DFT results

Calculations on CrBeO3 in Pmn21 with r²SCAN yield a modulus of rigidity of 136.1 GPa and an E of 343 GPa. Calculations on ClF in P21/c with rev-vdW-DF2 yield a magnetic moment per atom of 0.00 μB per atom. Calculations on AlPO4 (aluminium orthophosphate) in C2/m with a fit to the RPA's screening (on r²SCAN's bands) yield an inverse screening length of 1.34 Å⁻¹. With r²SCAN+U, we obtain for NiZr2O5 in Cmcm an E_f of -3.07 eV/atom. With r²SCAN+rVV10, we obtain for MgBa3O4 in P4/nmm an average volume per atom of 18.0 A^3/atom. Calculations on Sn3In2RuNb in Pmmm with r²SCAN yield a maximum local moment m_max of 0.44 Bohr magnetons, a volume magnetization μ_0M of 0.00 T, a magnitude of the spin polarization at the Fermi level of 0.00 % and an energy change from FM to the most stable non-FM ordering of -10 meV per magnetic atom. With r²SCAN+rVV10, we obtain for AuYF6 in Pna21 a mass density of 5.59 g/cm³, an energy relative to competing phases of 14 meV per atom and an E_coh per atom of 4.53 eV/atom. Calculations on TiCr2FeTe6 in P-31m with r²SCAN (remark: the magnetic order is undecided) yield a magnetic moment per atom of 0.22 μB per atom.